SrCaCuAs2 in Cmc21
functional: DFT (r2SCAN)
states at the Fermi level per eV per atom of its element (Sr 4d): 0.31
states at the Fermi level per eV per atom of its element (Ca 3d): 0.19
states at the Fermi level per eV per atom of its element (Cu 3d): 0.49
states at the Fermi level per eV per atom of its element (As 4s): 0.012
states at the Fermi level per eV per atom of its element (As 4p): 0.84

RuAg₂F₈ in C2/m, #12
functional: DFT (r2SCAN)
states at the Fermi level per eV per atom of its element (Ag 4d): 0.35
states at the Fermi level per eV per atom of its element (Ru 4d): 0.018
states at the Fermi level per eV per atom of its element (F 2p): 0.040

Ir₂Y₃ in P3̄m1, #164
functional: DFT (r2SCAN)
states at the Fermi level per eV per atom of its element (Y 4d): 0.60
states at the Fermi level per eV per atom of its element (Ir 5d): 0.13

Pd₃Sb₂S₂ in I2₁3, #199
functional: DFT (r2SCAN)
states at the Fermi level per eV per atom of its element (Pd 4d): 0.14
states at the Fermi level per eV per atom of its element (Sb 5s): 0.044
states at the Fermi level per eV per atom of its element (Sb 5p): 0.34
states at the Fermi level per eV per atom of its element (S 3p): 0.17

perovskite-type Rh₃GdB
functional: DFT (r2SCAN)
states at the Fermi level per eV per atom of its element (Gd 5d): 0.067
states at the Fermi level per eV per atom of its element (Gd 4f): 0.002
states at the Fermi level per eV per atom of its element (Rh 4d): 0.66
states at the Fermi level per eV per atom of its element (B 2p): 0.025

InY₃ in Immm, #71
functional: DFT (r2SCAN)
states at the Fermi level per eV per atom of its element (Y 4d): 0.90
states at the Fermi level per eV per atom of its element (In 5s): 0.007
states at the Fermi level per eV per atom of its element (In 5p): 0.37

MoPtSi in Pnma
functional: DFT (r2SCAN)
states at the Fermi level per eV per atom of its element (Mo 4d): 0.88
states at the Fermi level per eV per atom of its element (Pt 5d): 0.19
states at the Fermi level per eV per atom of its element (Si 3p): 0.077

RhNiTa₂ in I4/mmm, #139
functional: DFT (r2SCAN)
states at the Fermi level per eV per atom of its element (Ta 5d): 0.81
states at the Fermi level per eV per atom of its element (Ni 3d): 0.43
states at the Fermi level per eV per atom of its element (Rh 4d): 0.47

Bi₂Pd₂HfMg in I4̄2d, #122
functional: DFT (r2SCAN)
states at the Fermi level per eV per atom of its element (Hf 5d): 0.085
states at the Fermi level per eV per atom of its element (Pd 4d): 0.004
states at the Fermi level per eV per atom of its element (Bi 6s): 0.005
states at the Fermi level per eV per atom of its element (Bi 6p): 0.008

AlFe₃Nb₂ in P6₃/mmc, #194
functional: DFT (r2SCAN)
states at the Fermi level per eV per atom of its element (Nb 4d): 1.20
states at the Fermi level per eV per atom of its element (Fe 3d): 0.69
states at the Fermi level per eV per atom of its element (Al 3p): 0.25

Cd₄Ca in Immm, #71
functional: DFT (r2SCAN)
states at the Fermi level per eV per atom of its element (Ca 3d): 0.53
states at the Fermi level per eV per atom of its element (Cd 4d): 0.004

Ni₁₂Mn₃Zr in P4/mmm, #123
functional: DFT (r2SCAN)
states at the Fermi level per eV per atom of its element (Zr 4d): 0.25
states at the Fermi level per eV per atom of its element (Mn 3d): 0.18
states at the Fermi level per eV per atom of its element (Ni 3d): 0.41

Sn₂PtNi in P3̄m1, #164
functional: DFT (r2SCAN)
states at the Fermi level per eV per atom of its element (Ni 3d): 0.45
states at the Fermi level per eV per atom of its element (Pt 5d): 0.22
states at the Fermi level per eV per atom of its element (Sn 5s): 0.055
states at the Fermi level per eV per atom of its element (Sn 5p): 0.37

In₄CaSr₂Ba in R3̄m, #166
functional: DFT (r2SCAN)
states at the Fermi level per eV per atom of its element (Ba 5d): 0.44
states at the Fermi level per eV per atom of its element (Sr 4d): 0.38
states at the Fermi level per eV per atom of its element (Ca 3d): 0.26
states at the Fermi level per eV per atom of its element (In 5s): 0.045
states at the Fermi level per eV per atom of its element (In 5p): 0.55

Ni₇Mg₂P₄ in Pmn2₁, #31
functional: DFT (r2SCAN)
states at the Fermi level per eV per atom of its element (Ni 3d): 0.58
states at the Fermi level per eV per atom of its element (P 3p): 0.41

Au₃SrBa₄ in Cc, #9
functional: DFT (r2SCAN)
states at the Fermi level per eV per atom of its element (Ba 5d): 0.69
states at the Fermi level per eV per atom of its element (Sr 4d): 0.54
states at the Fermi level per eV per atom of its element (Au 5d): 0.020

Ca₂GeSi in Amm2, #38
functional: DFT (r2SCAN)
states at the Fermi level per eV per atom of its element (Ca 3d): 0.39
states at the Fermi level per eV per atom of its element (Ge 4s): 0.030
states at the Fermi level per eV per atom of its element (Ge 4p): 0.20
states at the Fermi level per eV per atom of its element (Si 3p): 0.20

FeW₈ in I4/mmm, #139
functional: DFT (r2SCAN)
states at the Fermi level per eV per atom of its element (W 5d): 0.26
states at the Fermi level per eV per atom of its element (Fe 3d): 0.23

In₅ZnMg₄ in P1̄, #2
functional: DFT (r2SCAN)
states at the Fermi level per eV per atom of its element (Zn 3d): 0.007
states at the Fermi level per eV per atom of its element (In 5s): 0.11
states at the Fermi level per eV per atom of its element (In 5p): 0.37

Sn₃In in I4/mmm, #139
functional: DFT (r2SCAN)
states at the Fermi level per eV per atom of its element (In 5s): 0.12
states at the Fermi level per eV per atom of its element (In 5p): 0.21
states at the Fermi level per eV per atom of its element (Sn 5s): 0.070
states at the Fermi level per eV per atom of its element (Sn 5p): 0.36

Sr2Ni3PdGe4 in P-4m2
functional: DFT (r2SCAN)
states at the Fermi level per eV per atom of its element (Sr 4d): 0.42
states at the Fermi level per eV per atom of its element (Ni 3d): 0.60
states at the Fermi level per eV per atom of its element (Pd 4d): 0.33
states at the Fermi level per eV per atom of its element (Ge 4s): 0.037
states at the Fermi level per eV per atom of its element (Ge 4p): 0.46

BaRh2In3 in Cmcm
functional: DFT (r2SCAN)
states at the Fermi level per eV per atom of its element (Ba 5d): 0.51
states at the Fermi level per eV per atom of its element (Rh 4d): 0.49
states at the Fermi level per eV per atom of its element (In 5s): 0.029
states at the Fermi level per eV per atom of its element (In 5p): 0.32

PdAsS in Pca2₁, #29
functional: DFT (r2SCAN)
states at the Fermi level per eV per atom of its element (Pd 4d): 0.57
states at the Fermi level per eV per atom of its element (As 4s): 0.13
states at the Fermi level per eV per atom of its element (As 4p): 0.35
states at the Fermi level per eV per atom of its element (S 3p): 0.46

Sn₂Ni in Cmce, #64
functional: DFT (r2SCAN)
states at the Fermi level per eV per atom of its element (Ni 3d): 0.44
states at the Fermi level per eV per atom of its element (Sn 5s): 0.11
states at the Fermi level per eV per atom of its element (Sn 5p): 0.23

ScRhCu2 in I4/mmm
functional: DFT (r2SCAN)
states at the Fermi level per eV per atom of its element (Sc 3d): 0.39
states at the Fermi level per eV per atom of its element (Rh 4d): 0.21
states at the Fermi level per eV per atom of its element (Cu 3d): 0.041

Y3InGe2 in Pnma
functional: DFT (r2SCAN)
states at the Fermi level per eV per atom of its element (Y 4d): 0.60
states at the Fermi level per eV per atom of its element (In 5s): 0.045
states at the Fermi level per eV per atom of its element (In 5p): 0.16
states at the Fermi level per eV per atom of its element (Ge 4s): 0.010
states at the Fermi level per eV per atom of its element (Ge 4p): 0.11

Zn₂PtIr₂MgY₃ in Amm2, #38
functional: DFT (r2SCAN)
states at the Fermi level per eV per atom of its element (Y 4d): 0.76
states at the Fermi level per eV per atom of its element (Ir 5d): 0.39
states at the Fermi level per eV per atom of its element (Pt 5d): 0.14
states at the Fermi level per eV per atom of its element (Zn 3d): 0.010

Pt₂Ba₃Sb₃ in Cmcm, #63
functional: r2SCAN+rVV10
states at the Fermi level per eV per atom of its element (Ba 5d): 0.29
states at the Fermi level per eV per atom of its element (Pt 5d): 0.34
states at the Fermi level per eV per atom of its element (Sb 5s): 0.021
states at the Fermi level per eV per atom of its element (Sb 5p): 0.46

Ir₂Sc₂La in I4/mmm, #139
functional: DFT (r2SCAN)
states at the Fermi level per eV per atom of its element (La 5d): 0.74
states at the Fermi level per eV per atom of its element (La 4f): 0.075
states at the Fermi level per eV per atom of its element (Sc 3d): 0.50
states at the Fermi level per eV per atom of its element (Ir 5d): 0.21

NiCoHfMg in F4̄3m, #216
functional: DFT (r2SCAN)
states at the Fermi level per eV per atom of its element (Hf 5d): 0.53
states at the Fermi level per eV per atom of its element (Co 3d): 0.21
states at the Fermi level per eV per atom of its element (Ni 3d): 0.33

Ru₅Hf₂MgB₂ in P4/mbm, #127
functional: DFT (r2SCAN)
states at the Fermi level per eV per atom of its element (Hf 5d): 0.58
states at the Fermi level per eV per atom of its element (Ru 4d): 1.10
states at the Fermi level per eV per atom of its element (B 2p): 0.16

SnPt₆Ba₂Si in C2/m, #12
functional: DFT (r2SCAN)
states at the Fermi level per eV per atom of its element (Ba 5d): 0.15
states at the Fermi level per eV per atom of its element (Pt 5d): 0.18
states at the Fermi level per eV per atom of its element (Sn 5s): 0.027
states at the Fermi level per eV per atom of its element (Sn 5p): 0.33
states at the Fermi level per eV per atom of its element (Si 3p): 0.27